DFT results

| Compound | Space group | Case | Method | Distance from the Ta atom to its nearest neighbour, Si (charge +1) [Å] | Displacement of the Ta atom from the lattice site (charge +1) [Å] | Distance from the Ta atom to its nearest neighbour, Si (charge 0) [Å] | Displacement of the Ta atom from the lattice site (charge 0) [Å] |
|---|---|---|---|---|---|---|---|
| diamond cubic Si | Fd-3m | Ta on Si's site | r2SCAN meta-GGA | 2.45 | 0.83 | 2.47 | 0.17 |